Crystal, Space group, Case, Functional, Remark, Result
α-PbO2-type TiO2 with 2 Al for Ti and 2 Sb for Ti in 8 formula units, -, "lowest arrangement found, stress-free", GGA-PBEsol, the same calculation in r2SCAN+rVV10 missed its lab check; these methods wrongly put other TiO2 phases below rutile; the α-PbO2-type cell's phonons weren't tested, total energy referenced to the rutile polymorph 37.8 meV per formula unit
tetragonal Hf3Si2, #127, cell and coordinates from the r²SCAN meta-GGA, r²SCAN+SOC, -, "ρ₀λ product along a (constant mean free path approximation) 17.7 ×10⁻¹⁶ Ω m²; ρ₀λ product along c (constant mean free path approximation) 11.7 ×10⁻¹⁶ Ω m²; resistivity × mean free path (constant MFP, based on direction-averaged conductivity) 15.2 ×10⁻¹⁶ Ω m²"
α-Al2O3, R-3c, "C on Al's site next to interstitial O, charge +1, C1 symmetry, atom: the defect's C, with 4 O as neighbours", r²SCAN, -, "largest wavenumber from the one-atom partial Hessian (rest of the lattice frozen) 1013 cm⁻¹; second-highest vibrational wavenumber from the single-atom partial Hessian (all other atoms frozen) 953 cm⁻¹; ν̃_E (softest axis, all other atoms fixed) 937 cm⁻¹"
"SiOCN (amorphous, 11 at% H, model formula Si40O40N18C10H14)", -, "reaction Si-N + HCl → Si-Cl + H-N of one molecule with one Si-N bond, one typical site, r(Si–N) = 1.81 Å, CN of attacked Si = 2 O + 2 N, CN of leaving N = 3 Si, θ(Si–N–Si) = 106°, 127° from the reacting bond", r²SCAN+rVV10, "the glass is a bond-switching model; rough, as the saddle's unstable mode wasn't resolved", ΔE_ZPE at the TS (vs. free gas + empty glass) 0.12 eV
C interstitial at the asymmetric Σ75 (3 -4 0)/(2 -11 10) grain boundary in bcc Mo (52.2°), -, "site ranked 72 of 140 by stability with a machine-learned interatomic potential (1 = most stable), 0.67 solute atoms/nm²", r²SCAN, not checked against measurements, "binding energy relative to the solute's most stable bulk Mo site, negative when bound -0.92 eV"
H⁺ loss from the rearranged gas-phase CHFBr2⁺ ion to give CFBr2, -, -, ωB97M-V//ωB97X-D3(BJ), not checked against measurements, D(0 K) 7.27 eV
4H-SiC, #186, "carbon self-interstitial adjacent to fluorine at an interstitial site, 4H structure, spin-1/2 center with net charge -2 and roughly Cs symmetry", PBEsol on HSE06 geometries, -, total net spin on carbon atoms 0.74 electrons; total net spin on fluorine atoms 0.00 electrons; total net spin on silicon atoms 0.26 electrons
a 6-atom Rh cluster on monolayer h-BN, -, "lowest form found, unreacted with the surface", r²SCAN+rVV10, this method missed its lab check, "Eb/n relative to isolated adatoms (positive = attractive) 2.22 eV; E_(N−1) + E1 − EN (adsorbed clusters and isolated adatom) 3.02 eV; energy per metal atom referenced to the bulk phase of the metal 2.57 eV; average energy per atom needed to remove all atoms of the cluster from the surface to vacuum as free atoms 3.22 eV; E_4 + E_2 − EN (adsorbed clusters, N the total number of atoms) 4.36 eV; E_3 + E_3 − EN (adsorbed clusters, N the total number of atoms) 4.96 eV"
gaseous CFBr, -, name: bromofluoromethylene, binary-encounter-Bethe (BEB) theory on Hartree-Fock orbitals with an ωB97M-V threshold, not checked against measurements, total electron impact ionisation cross-section at 12 eV 0.166 Å²; total electron impact ionisation cross-section at 15 eV 0.995 Å²; total electron impact ionisation cross-section at 20 eV 2.29 Å²; total electron impact ionisation cross-section at 30 eV 4.20 Å²; total electron impact ionisation cross-section at 50 eV 5.89 Å²; total electron impact ionisation cross-section at 70 eV 6.30 Å²
gas-phase reaction PH2(NMe2) → PH2 + NMe2, -, -, ωB97M-V//PBE0-D3(BJ), not checked against measurements, "reaction enthalpy for bond cleavage at 298 K 280.6 kJ/mol; reaction Gibbs energy, ΔrG, at T = 298 K and p = 1 bar 230 kJ/mol; reaction Gibbs energy, ΔrG, at T = 500 K and p = 1 bar 196 kJ/mol; reaction Gibbs energy, ΔrG, at T = 700 K and p = 1 bar 162 kJ/mol"
GaN/Si3N4 heterostructure formed on the polar surfaces of GaN, -, N atom (bonded to 2 Si at 1.74 to 1.75 Å and 1 Ga at 1.92 Å; 3.0 Å from the defect's centre; 1.1 Å into the amorphous Si3N4 from the interface at the Ga face (0001) of GaN) at an N vacancy (charge 0; spin moment 1 μB; 1.4 Å into the GaN from the interface at the Ga face (0001) of GaN) in a stack, PBEsol ΔSCF on HSE06 geometries, atoms' shifts narrowly missed their lab check; one small model of the interface; the mean of any spin-split line; includes this model's interface dipole, N 1s BE shift (reference: mean line position inside defect-free GaN) -0.24 eV
H2S adsorbed on bare Cu(100), -, "coverage 0.99 per nm², intact", r²SCAN+rVV10, -, minimum S-Cu distance between adsorbate S and surface Cu 2.34 Å; largest change in S-H bond length on adsorption 0.009 Å